Computed values

Task: estimate the G0W0@HSE06 (with r2SCAN's spin-orbit coupling added) result for monoclinic Cd2O6TeZn (space group #14) (start: HSE06).
Answer: smallest direct quasiparticle gap from G0W0 on top of HSE06, including SOC 3.57 eV and G0W0+SOC offset of the lowest direct gap above the band gap (HSE06 starting point) 0.00 eV

Task: estimate the r2SCAN+rVV10 result for orthorhombic TiNF (titanium nitride fluoride) (space group #74).
Answer: magnetization M 0.00 μB/atom

Q: What does r2SCAN give for triclinic Cl5KS (space group #1)?
A: The cell volume per atom is 28.8 Å³ per atom.

Q: What does HSE06 give for monoclinic S4SiTi (space group #12)?
A: The calculated band gap is 1.49 eV.